Compound & System & Theory & Result \\
\hline
AlH3(NMe3) adsorbed on bare Ru(0001) & non-dissociative adsorption, θ = 0.99 nm⁻² & rev-vdW-DF2 & shortest Al(adsorbate)-Ru(surface) bond length 2.44 Å \\
Al(C2H5)Cp adsorbed on Al-terminated RuAl(100) & - & rev-vdW-DF2 & shortest adsorbate-to-substrate Al–Ru bond distance 2.52 Å; minimum Al(ads)-Al(surf) bond distance 2.54 Å; shortest adsorbate-to-substrate C–Al bond distance 2.21 Å; longest Al–C bond in the adsorbed species 2.15 Å; longest C-C bond length in the adsorbate 1.61 Å \\